First-principles data

| crystal | case | method | remark | ground-state Bader charge of W [e] | Bader charge on W in the core-hole state, including the charge of the hole [e] |
|---|---|---|---|---|---|
| bare W(110) | surface W atom (bonded to 10 W, and to C and Al of the adsorbate; 0.1 Å above the adsorbate-free surface's top heavy atom) beside the adsorbed product of the step AlHMe2 → AlMe2* + H*, coverage 0.88 per nm² | r2SCAN on r2SCAN+rVV10 geometries | the product may have lower forms | 0.08 | -0.55 |